First-principles data

| Crystal | Space group | System | Functional | Energy of a vacancy of the least electronegative element [eV] | Change of the net moment by a vacancy [μB] |
|---|---|---|---|---|---|
| Ta2Ge | Pnma | neutral Ta vacancy | r2SCAN | 2.00 | 0.00 |
| Ir2 Si1 | Pnma, orthorhombic | neutral iridium vacancy (VIr) | r2SCAN | 0.89 | 0.00 |
| Ru5 Si3 | Pbam, orthorhombic | neutral ruthenium vacancy (VRu) | r2SCAN | 1.28 | 0.00 |